We ran r2SCAN ΔSCF on Be on Al's site next to O on As's site in zinc-blende AlAs [F-43m] (charge 0, atom: Be with 3 As at 2.21 Å, part of the defect) (remark: such values missed their lab check, which had only other elements; one k-point can split like atoms by about 0.3 eV) and found that its Be 1s binding energy minus that of beryllium substituting for aluminum in charge state -1 is 0.79 eV.